DFT results

We ran HSEsol on Hg substituting for Ag in Cr2AgS4 in I41/amd (1 in 4) and found that its total magnetization of the cell is 21.73 μB and its max. atomic spin moment ms is 3.024 μB.

When the point defect S_O in Cs2MoOBr5 in I4mm (1 in 4) is calculated with TASK, the total magnetization of the cell is 4 μB and the max. atomic spin moment ms is 1.196 μB.